DFT results

| formula | symmetry | system | method | remark | top zone-centre optical mode [1/cm] |
|---|---|---|---|---|---|
| Al4In2N5P | #156 | on the lattice of Ga2Al4N5P | PET-OMat-S (machine-learned potential) | without LO-TO splitting | 859 |